{"formula": "Hf3O", "sg": "P6322", "xc": "r2SCAN meta-GGA", "mean atomic volume [Å³/atom]": 17.1}
{"formula": "CrFe2AlC", "sg": "P4/mmm", "case": "Co substituting for Fe, 1 in 12", "xc": "r2SCAN+rVV10", "electronic density of states near the Fermi level (within about 0.4 eV) [states/eV per atom]": 0.667, "DOS spin polarization near EF [%]": -45.13, "net spin magnetic moment per cell [μ_B]": 31.18, "max. atomic spin moment ms [μ_B]": 2.111}
{"formula": "ScLaP", "sg": "#139", "case": "Y_Sc, 1 out of 10", "xc": "DFT (PBEsol)", "substitution energy E_sub [eV]": 0.38}
{"formula": "CaY2Cu6", "sg": "P6/mmm", "case": "(10-10) surface, 6.3 Å film", "xc": "r2SCAN meta-GGA", "specific surface energy [J/m²]": 1.41}
{"formula": "GaAl3Mg2S4Se4", "sg": "#1", "xc": "PET-OMAD-S (machine-learned potential)", "mean atomic volume [Å³/atom]": 23.3}
{"formula": "Co3PdN", "sg": "Pm-3m", "case": "neutral Pd vacancy, 40-atom cell", "xc": "r2SCAN meta-GGA", "electronic density of states near the Fermi level (within about 0.4 eV) [states/eV per atom]": 0.588, "DOS spin polarization near EF [%]": -73.57, "net spin magnetic moment per cell [μ_B]": 45.06, "max. atomic spin moment ms [μ_B]": 1.824}
{"formula": "AlInTe3", "sg": "#160", "case": "Sn_Al, 1 out of 7", "xc": "mBEEF", "remark": "doubtful: it includes the strain energy of another functional's geometry", "substitution energy E_sub [eV]": -0.27}
{"formula": "Al3GaIn2Sb6", "sg": "#115", "case": "neutral V_Sb (site 1 of 3), 24-atom cell, chemical potentials of the pure elements", "xc": "DFT (PBEsol)", "formation energy [eV]": 2.44}